First-principles data

## Ta₅Co (space group P2/m)
r2SCAN meta-GGA results
lattice parameter a: 4.516 Å
b-axis lattice constant: 4.498 Å
lattice constant c: 5.475 Å
density: 15.79 g/cm3
average distance from each atom to its closest neighbor: 2.757 Å
mean Co–neighbor distance (8 nearest neighbors): 2.761 Å

## Ni2SiO4 (space group Fd-3m), Cr substituting for Ni, 1 in 16
r2SCAN meta-GGA results
lattice parameter a: 8.051 Å
average bond length at the dopant site (6 nearest neighbors): 2.006 Å
relative variation of the volume per atom: 0.337 %